We ran DFT-LDA on zinc blende ZnO with Li on 4.17% of the cation sites and compensating vacancies on 2.08% of the O sites (stress-free, one quasi-random Zn46Li2O47 cell) (remark: not checked against measurements) and found that its lattice constant a is 4.494 Å. We ran DFT (PBEsol) on layered hexagonal (held flat) Zn0.67Mg0.33O with Ga on 4.17% of the cation sites and compensating vacancies on 2.08% of the cation sites (stress-free, one quasi-random Zn29Mg16Ga2O48 cell) (remark: not checked against measurements) and found that its lattice constant a is 3.443 Å and its lattice constant c is 4.348 Å. When rs-Zn0.67Mg0.33O with 4.17% Ce and 4.17% charge-compensating vacancies on the cation sites (stress-free, one quasi-random Zn28Mg16Ce2O48 cell) is calculated with DFT-LDA (remark: not checked against measurements), the lattice constant a is 4.236 Å. We ran DFT (PBEsol) on perovskite CaTiO3 with 1 Bi for Ca and 1 K for Ca in 8 formula units (lowest arrangement found, stress-free, space group Pm, pseudocubic axes a ≤ b ≤ c) (remark: not checked against measurements; functionals give different space groups) and found that its lattice constant a is 3.803 Å, its lattice constant b is 3.844 Å, its lattice constant c is 3.896 Å and its volume per formula unit is 56.95 Å³. We ran DFT-LDA on polar orthorhombic (Pca21) HfO2 with Lu on 6.25% of the cation sites and compensating vacancies on 1.56% of the O sites ((111) film at 0% biaxial strain, one quasi-random Hf30Lu2O63 cell) (remark: not checked against measurements) and found that its lattice constant a is 5.184 Å, its lattice constant b is 4.987 Å and its lattice constant c is 5.028 Å. When Zn-Zr co-doped h-BN-like AlN (16.7% Zn, 16.7% Zr of cation sites), constrained to be planar (clamped to the wurtzite phase's (0001) plane at 0% biaxial strain, one quasi-random Al32Zn8Zr8N48 cell) is calculated with DFT-LDA (remark: not checked against measurements), the lattice constant a is 3.200 Å and the lattice constant c is 4.577 Å. We ran r2SCAN meta-GGA on rs-ZnO with 12.5% In and 6.25% charge-compensating vacancies on the cation sites (stress-free, one quasi-random Zn39In6O48 cell) (remark: not checked against measurements) and found that its lattice constant a is 4.321 Å. We ran DFT-LDA on layered hexagonal phase of AlN with silicon on 6.25% of the cation sites and a compensating cation-vacancy concentration of 2.08% of those sites, constrained to stay flat (clamped to the wurtzite phase's (0001) plane at +1% biaxial strain, one quasi-random Al44Si3N48 cell) (remark: not checked against measurements) and found that its lattice constant a is 3.111 Å and its lattice constant c is 4.313 Å. When zinc blende GaN with Mg on 18.8% of the cation sites and compensating vacancies on 6.25% of the N sites (stress-free, one quasi-random Ga39Mg9N45 cell) is calculated with DFT-LDA (remark: not checked against measurements), the lattice constant a is 4.521 Å. When Ca-Ge co-doped h-BN-like GaN (25% Ca, 25% Ge of cation sites), constrained to be planar (stress-free, one quasi-random Ga24Ca12Ge12N48 cell) is calculated with DFT-LDA (remark: not checked against measurements), the lattice constant a is 3.462 Å and the lattice constant c is 4.582 Å. When perovskite GdScO3 ((111) film at -2% biaxial strain, space group P21/c, pseudocubic axes a ≤ b ≤ c) is calculated with DFT-LDA (remark: not checked against measurements), the lattice constant a is 3.827 Å, the lattice constant b is 3.915 Å, the lattice constant c is 3.915 Å, the volume per formula unit is 58.57 Å³, the mean bond angle at the anions that join octahedra is 141.2 degrees and the largest deviation of a cell angle from 90° is 2.6 degrees. When layered hexagonal (held flat) BeO with Mg on 8.33% of the cation sites (stress-free, one quasi-random Be44Mg4O48 cell) is calculated with r2SCAN meta-GGA (remark: not checked against measurements), the lattice constant a is 2.739 Å and the lattice constant c is 5.132 Å. In experiments on AlP (F-43m), a = 5.467 Å (cubic, 298 K). We ran RPBE on AlP in No. 216 and found that its lattice constant a is 5.540 Å. We ran HSE06 hybrid DFT on polar orthorhombic (Pca21) HfO2 with Ba on 3.12% of the cation sites and Ta on 6.25% of the cation sites (stress-free, one quasi-random Hf29Ta2BaO64 cell) (remark: not checked against measurements) and found that its lattice constant a is 5.266 Å, its lattice constant b is 5.052 Å and its lattice constant c is 5.083 Å. We ran DFT (PBEsol) on the 8-formula-unit CaTiO3 perovskite supercell with 2 Bi substituted for Ca and 2 Sc for Ti (one quasi-random cell, stress-free, space group P1, pseudocubic axes a ≤ b ≤ c) (remark: not checked against measurements) and found that its lattice constant a is 3.866 Å, its lattice constant b is 3.870 Å, its lattice constant c is 3.874 Å and its volume per formula unit is 57.93 Å³. We ran r²SCAN+rVV10 on Be-Hf co-doped h-BN-like AlN (8.33% Be, 8.33% Hf of cation sites), constrained to be planar (stress-free, one quasi-random Al40Be4Hf4N48 cell) (remark: not checked against measurements) and found that its lattice constant a is 3.298 Å and its lattice constant c is 4.232 Å. We ran r2SCAN meta-GGA on wurtzite GaN co-doped with Ca (8.33% of cation sites) and Si (8.33% of cation sites) ((0001) film at 0% biaxial strain, one quasi-random Ga40Ca4Si4N48 cell) (remark: not checked against measurements) and found that its lattice constant a is 3.208 Å and its lattice constant c is 5.221 Å. When perovskite CaTiO3 with 1 Bi for Ca and 1 Li for Ca in 8 formula units (lowest arrangement found, stress-free, space group Pm, pseudocubic axes a ≤ b ≤ c) is calculated with DFT (PBEsol) (remark: not checked against measurements), the lattice constant a is 3.795 Å, the lattice constant b is 3.800 Å, the lattice constant c is 3.839 Å and the volume per formula unit is 55.34 Å³. We ran r²SCAN+rVV10 on zinc-blende AlN co-doped with 2.08% Ca on the cation sublattice and 2.08% O on the anion sublattice (stress-free, one quasi-random Al47CaN47O cell) (remark: not checked against measurements) and found that its lattice constant a is 4.381 Å. We ran r²SCAN+rVV10 on layered hexagonal (held flat) AlN with Mg on 16.7% of the cation sites and Hf on 16.7% of the cation sites (clamped to the wurtzite phase's (0001) plane at +1% biaxial strain, one quasi-random Al32Mg8Hf8N48 cell) (remark: not checked against measurements) and found that its lattice constant a is 3.268 Å and its lattice constant c is 4.461 Å. We ran HSE06 hybrid DFT on wurtzite ZnO with Y on 12.5% of the cation sites and compensating vacancies on 6.25% of the cation sites (stress-free, one quasi-random Zn39Y6O48 cell) (remark: not checked against measurements) and found that its lattice constant a is 3.280 Å and its lattice constant c is 5.255 Å. When rs-ZnO with 2.08% Sn and 2.08% charge-compensating vacancies on the cation sites (stress-free, one quasi-random Zn46SnO48 cell) is calculated with DFT (PBEsol) (remark: not checked against measurements), the lattice constant a is 4.271 Å. We ran DFT-LDA on the RP-type layered perovskite Ba3Hf2O7 ((001) film at -2% biaxial strain, space group Ccce, the ideal Ruddlesden-Popper cell's axes a ≤ b) (remark: not checked against measurements) and found that its lattice constant a is 4.041 Å, its lattice constant b is 4.041 Å, its lattice constant c is 21.817 Å, its volume per formula unit is 178.14 Å³ and its mean bond angle at the anions that join octahedra is 170.3 degrees. When polar o-HfO2 co-doped on the cation sublattice with Y (6.25%) and V (6.25%) (stress-free, one quasi-random Hf28Y2V2O64 cell) is calculated with HSE06 hybrid DFT (remark: not checked against measurements), the lattice constant a is 5.310 Å, the lattice constant b is 5.037 Å and the lattice constant c is 5.074 Å.